Calculated properties

HoH2 [Fm-3m], (111) surface, ending in H over Ho
functional: r2SCAN meta-GGA
WF: 2.87 eV

A15 Nb3Rh(111) slab, terminated by a half layer of Rh, with 3 Nb beneath
functional: r2SCAN meta-GGA
WF: 3.77 eV

NbMnSi(11-21) slab [P-62m], terminated by 2 Si, with 2 Nb beneath
functional: r2SCAN meta-GGA
WF: 4.54 eV

AgV2(P2O7)2 [P-1], (001) surface, ending in half a plane of AgV over O
functional: r2SCAN meta-GGA
WF: 5.03 eV

Mg2InGa2(210) slab [P4/mbm], Ga-terminated, with Ga and Mg beneath
functional: r2SCAN meta-GGA
WF: 3.90 eV

LaRhP(001) slab [I4_1md], La-terminated, with P beneath
functional: r2SCAN meta-GGA
WF: 2.49 eV

SrRu4Sb12 [Im-3], (100) surface, ending in 4 Sb over 4 Ru
functional: r2SCAN meta-GGA
WF: 4.60 eV

Sc4SbTe3 [I4/mmm], (101) surface, ending in ScTe over ScSb
functional: r2SCAN+rVV10
WF: 3.32 eV